{"compound": "bare (110) face of molybdenum", "system": "pinacolborane adsorbed, 1.12 nm² supercell", "method": "RPBE//r²SCAN+rVV10", "remark": "not checked against measurements", "molecular adsorption energy (negative if bound) [eV]": -0.33}
{"compound": "TiN(111), with a full layer of NH in the places of the next N", "system": "tetrakis(dimethylamido)hafnium adsorbed, 0.93 nm² cell", "method": "r²SCAN+rVV10", "remark": "not checked against measurements", "molecular adsorption energy (negative if bound) [eV]": -0.94}
{"compound": "a-Si₃N₄ with 4.3 NH₂/nm² and 4.3 NH/nm²", "system": "MoO2Br2 adsorbed, 1.16 nm² supercell", "method": "rev-vdW-DF2//r²SCAN+rVV10", "remark": "not checked against measurements; one patch of a glass that a learned potential made; the slab has a lower form", "molecular adsorption energy (negative if bound) [eV]": -1.35}
{"compound": "bare (0001) face of ruthenium", "system": "bis(ethylcyclopentadienyl)ruthenium adsorbed on a full inhibitor layer of butylamine (bound by BuNH2 → C4H10N* + ½ H2; 2.5 per nm²), 1.57 nm² supercell", "method": "r²SCAN+rVV10", "remark": "not checked against measurements", "molecular adsorption energy (negative if bound) [eV]": -0.91}
{"compound": "amorphous SiO₂ surface bearing 4.1 OH groups per nm²", "system": "trimethoxy(phenyl)silane adsorbed, 1.45 nm² supercell", "method": "optB88-vdW//r²SCAN+rVV10", "remark": "not checked against measurements; one patch of a glass that a learned potential made; the slab has a lower form", "molecular adsorption energy (negative if bound) [eV]": -1.76}
{"compound": "Cu₂O(100) model of the Cu native oxide, with 5.6 bridging OH sites per nm²", "system": "HfCl4 adsorbed, 1.43 nm² supercell", "method": "optB88-vdW//r²SCAN+rVV10", "remark": "not checked against measurements", "molecular adsorption energy (negative if bound) [eV]": -1.54}
{"compound": "bare (110) face of tungsten", "system": "H2O adsorbed on a full inhibitor layer of acetic acid (bound by AcOH → C2H3O2* + ½ H2; 7.4 per nm²), 1.48 nm² supercell", "method": "optB88-vdW//r²SCAN+rVV10", "remark": "r2SCAN+rVV10 missed its lab check on layers' densities and losses", "molecular adsorption energy (negative if bound) [eV]": -0.22}
{"compound": "amorphous Al₂O₃ surface bearing 7.2 OH groups per nm²", "system": "MoO2Br2 adsorbed, 1.11 nm² supercell", "method": "rev-vdW-DF2//r²SCAN+rVV10", "remark": "not checked against measurements; includes a surface proton's move; one patch of a glass that a learned potential made; the slab has a lower form", "molecular adsorption energy (negative if bound) [eV]": -1.42}
{"compound": "amorphous HfO2 with 6.7 OH per nm²", "system": "bis(ethylcyclopentadienyl)ruthenium adsorbed on a full inhibitor layer of butylphosphonic acid (bound by BuPO3H2 + OH* → PC4H10O3* + H2O; 3.3 per nm²), 1.19 nm² cell", "method": "r²SCAN+rVV10", "remark": "not checked against measurements; one patch of a glass that a learned potential made", "molecular adsorption energy (negative if bound) [eV]": -0.79}
{"compound": "bare cubic TaN(100), distorted", "system": "MoF6 adsorbed, 1.54 nm² supercell", "method": "r²SCAN+rVV10", "remark": "not checked against measurements; a structure isn't fully relaxed; the ideal slab's distortion is peculiar to this cell", "molecular adsorption energy (negative if bound) [eV]": -5.88}
{"compound": "amorphous TiO2 with 4.1 OH per nm²", "system": "tricarbonyl(trimethylenemethane)ruthenium adsorbed on a full inhibitor layer of butylphosphonic acid (bound by BuPO3H2 + OH* → PC4H10O3* + H2O; 3.4 per nm²), less one molecule per cell,, 1.46 nm² cell", "method": "HSE06-D3(BJ)//r²SCAN+rVV10", "remark": "not checked against measurements; a better pose may have been missed; one patch of a glass that a learned potential made; the reference layer relaxed to a lower form", "molecular adsorption energy (negative if bound) [eV]": -0.56}
{"compound": "bare (111) face of copper", "system": "tetrakis(tert-butoxo)hafnium adsorbed on a full inhibitor layer of pyridine (bound by pyridine → C5H4N* + ½ H2; 4.7 per nm²), less one molecule per cell,, 1.48 nm² supercell", "method": "optB88-vdW//r²SCAN+rVV10", "remark": "not checked against measurements", "molecular adsorption energy (negative if bound) [eV]": -1.26}